First-principles data

## ordered NbSe$_{0.75}$S$_{0.25}$ in P-6m2
DFT-PBEsol results
minimum optical phonon frequency ω$_{min}$ at the Γ point (imaginary modes negative): 91.19 cm^-1

## AgCu$_7$ in Fm-3m
GFN1-xTB (tight binding) results
minimum optical phonon frequency ω$_{min}$ at the Γ point (imaginary modes negative): 66.47 cm^-1

## K$_2$LuGaO$_4$ in P2/m, in the unit cell of K$_2$LuInO$_4$
DFT-PBEsol results
minimum optical phonon frequency ω$_{min}$ at the Γ point (imaginary modes negative): -63.44 cm^-1
mean electronic dielectric constant ε$_∞$: 4.009
direction-averaged n(0): 2.002

## In$_3$Sb$_2$ in P-3m1
HSE03 results
minimum optical phonon frequency ω$_{min}$ at the Γ point (imaginary modes negative): 52.05 cm^-1

## SrSiP in P4/nmm
MACE-MPA-0 (machine-learned potential) results
minimum optical phonon frequency ω$_{min}$ at the Γ point (imaginary modes negative): -88.07 cm^-1

## Cs$_4$AuHCl$_2$ in P2/m, +1% [010] uniaxial strain
DFT-r2SCAN results
minimum optical phonon frequency ω$_{min}$ at the Γ point (imaginary modes negative): 22.60 cm^-1

## Ti4AuAg in P4/mmm
DFT-PBEsol results
minimum optical phonon frequency ω$_{min}$ at the Γ point (imaginary modes negative): 72.81 cm^-1

## LaTi2In3 in P4/mmm
DFT-PBEsol results
minimum optical phonon frequency ω$_{min}$ at the Γ point (imaginary modes negative): 73.32 cm^-1

## YIrP$_2$ in I-4m2, in the unit cell of YNiP$_2$
optB88-vdW results
minimum optical phonon frequency ω$_{min}$ at the Γ point (imaginary modes negative): 122.1 cm^-1

## Zn4LaCd in P4/mmm
DFT-r2SCAN results
minimum optical phonon frequency ω$_{min}$ at the Γ point (imaginary modes negative): 50.71 cm^-1

## CuAgGa$_2$S$_2$Se$_2$ in P1
DFT-r2SCAN results
minimum optical phonon frequency ω$_{min}$ at the Γ point (imaginary modes negative): 48.07 cm^-1

## 1T-niobium diselenide, +1.5% [1-100] uniaxial strain
optPBE-vdW results
minimum optical phonon frequency ω$_{min}$ at the Γ point (imaginary modes negative): 142.2 cm^-1

## 3R-MoSSe in R3m, at 6 GPa
GFN1-xTB (tight binding) results
remark: doubtful: it relaxed to a cell whose proportions differ from the given one's by over 8%
minimum optical phonon frequency ω$_{min}$ at the Γ point (imaginary modes negative): 183.2 cm^-1

## GaAl$_2$N$_3$ in Imm2, (001) plane strained biaxially by +2%
DFT-r2SCAN results
minimum optical phonon frequency ω$_{min}$ at the Γ point (imaginary modes negative): 232.5 cm^-1
average κ$_L$ at 300 K: 101.2 W/mK
average lattice thermal conductivity of the isotopically pure crystal at 300 K: 105.8 W/mK

## ordered Ca$_{0.5}$Sr$_{1.5}$Zn in P4mm
SevenNet-0 (machine-learned potential) results
minimum optical phonon frequency ω$_{min}$ at the Γ point (imaginary modes negative): 29.24 cm^-1

## In$_4$AlGaN$_6$ in Pm
GFN1-xTB (tight binding) results
minimum optical phonon frequency ω$_{min}$ at the Γ point (imaginary modes negative): 61.74 cm^-1